DFT results

| crystal | symmetry | system | functional | result |
|---|---|---|---|---|
| trigonal HfTe6Ti2 | P-31m | - | r²SCAN+D3(BJ) | softest optical mode frequency at q = 0 (negative if unstable) 69.04 cm-1 |
| LN-type zinc tin trioxide | - | +2.25% strain along [0001], no Poisson relaxation | PBEsol+D3(BJ) | energy difference ΔE with respect to the unstrained lattice 4.069 meV atom⁻¹; uniaxial stress (tension positive) 5.573 GPa |